First-principles data

formula  system  method  remark  result
W(110) (clean surface)  MoCl5 adsorbed on a full inhibitor layer of trimethoxy(propyl)silane (bound by Si(nPr)(OMe)3 → SiC5H13O2* + CH2O* + ½ H2; 2.0 per nm²), less one molecule per cell,, 1.48 nm² cell  transition-state theory on r2SCAN+rVV10  not checked against measurements; the reference layer relaxed to a lower form; with estimated vibrations  Arrhenius activation energy for molecular desorption (400 °C) 6.71 eV; log₁₀ of the Arrhenius prefactor for desorption of the intact molecule, in s⁻¹, at 400 °C 18.7; log10 of the rate constant for non-dissociative desorption in s⁻¹ at 250 °C -46.0; log10 of the rate constant for non-dissociative desorption in s⁻¹ at 400 °C -31.6; log10 of the rate constant for non-dissociative desorption in s⁻¹ at 550 °C -22.4
methylated amorphous SiO2 with 2.8 Si-CH3/nm² and 1.4 OH/nm² (model of SiOCH)  tetrakis(dimethylamido)hafnium adsorbed, 1.45 nm² cell  transition-state theory on r2SCAN+rVV10  not checked against measurements; one patch of a glass that a learned potential made; the slab may have a lower form  Arrhenius activation energy for molecular desorption (250 °C) 1.08 eV; log₁₀ of the Arrhenius prefactor for desorption of the intact molecule, in s⁻¹, at 250 °C 22.2; log10 of the rate constant for non-dissociative desorption in s⁻¹ at 150 °C 9.4; log10 of the rate constant for non-dissociative desorption in s⁻¹ at 250 °C 11.9
a-Si3N4 surface bearing 4.3 NH2 groups and 4.3 NH groups per nm²  RuO4 adsorbed on a full inhibitor layer of benzotriazole (bound by benzotriazole + NH2* → C6H4N3* + NH3; 3.4 per nm²), 1.16 nm² cell  transition-state theory on rev-vdW-DF2//r2SCAN+rVV10  not checked against measurements; one patch of a glass that a learned potential made; the slab has a lower form; with estimated vibrations  Arrhenius activation energy for molecular desorption (250 °C) 0.40 eV; log10 of the rate constant for non-dissociative desorption in s⁻¹ at 150 °C 10.6; log10 of the rate constant for non-dissociative desorption in s⁻¹ at 250 °C 11.5; log10 of the rate constant for non-dissociative desorption in s⁻¹ at 350 °C 12.1
Ru(0001) (clean surface)  (cyclopentadienyl)tris(dimethylamido)hafnium adsorbed on a full inhibitor layer of trimethylamine (bound by NMe3 → C3H8N* + ½ H2; 3.2 per nm²), less one molecule per cell,, 1.57 nm² cell  transition-state theory on optB88-vdW//r2SCAN+rVV10  not checked against measurements; with estimated vibrations  Arrhenius activation energy for molecular desorption (250 °C) 1.08 eV; log10 of the rate constant for non-dissociative desorption in s⁻¹ at 150 °C 6.3; log10 of the rate constant for non-dissociative desorption in s⁻¹ at 250 °C 8.7; log10 of the rate constant for non-dissociative desorption in s⁻¹ at 350 °C 10.4
amorphous Al2O3 with 7.2 OH per nm²  MoO2Cl2 adsorbed on a full inhibitor layer of bis(dimethylamino)dimethylsilane (bound by SiMe2(NMe2)2 + H* → SiC4H12N* + C2H7N; 1.8 per nm²), less one molecule per cell,, 1.11 nm² cell  transition-state theory on r2SCAN+rVV10  not checked against measurements; one patch of a glass that a learned potential made; the slab has a lower form; with estimated vibrations  Arrhenius activation energy for molecular desorption (400 °C) 1.42 eV; log₁₀ of the Arrhenius prefactor for desorption of the intact molecule, in s⁻¹, at 400 °C 17.7; log10 of the rate constant for non-dissociative desorption in s⁻¹ at 250 °C 4.0; log10 of the rate constant for non-dissociative desorption in s⁻¹ at 400 °C 7.1; log10 of the rate constant for non-dissociative desorption in s⁻¹ at 550 °C 9.0
TiN(111) with a full monolayer of O at the next-layer N lattice sites and 1/3 ML H bonded to O  trichloro(cyclopentadienyl)hafnium adsorbed, 0.93 nm² cell  transition-state theory on rev-vdW-DF2//r2SCAN+rVV10  not checked against measurements  Arrhenius activation energy for molecular desorption (250 °C) 0.70 eV; log10 of the rate constant for non-dissociative desorption in s⁻¹ at 150 °C 9.4; log10 of the rate constant for non-dissociative desorption in s⁻¹ at 250 °C 11.0; log10 of the rate constant for non-dissociative desorption in s⁻¹ at 350 °C 12.1; log10 of the rate constant for non-dissociative desorption in s⁻¹ at 450 °C 12.9
a-HfO2 (6.7 OH/nm²)  bis(ethylcyclopentadienyl)ruthenium adsorbed on a full inhibitor layer of trimethoxy(propyl)silane (bound by Si(nPr)(OMe)3 + H* → SiC5H13O2* + CH4O; 2.5 per nm²), 1.19 nm² cell  transition-state theory on optB88-vdW//r2SCAN+rVV10  not checked against measurements; one patch of a glass that a learned potential made; with estimated vibrations  Arrhenius activation energy for molecular desorption (250 °C) 0.85 eV; log10 of the rate constant for non-dissociative desorption in s⁻¹ at 150 °C 8.1; log10 of the rate constant for non-dissociative desorption in s⁻¹ at 250 °C 10.1; log10 of the rate constant for non-dissociative desorption in s⁻¹ at 350 °C 11.4